Computed values

* KTaSe3 (space group P6_3/mmc): r2SCAN with spin-orbit coupling r2SCAN+SOC band gap 0.00 eV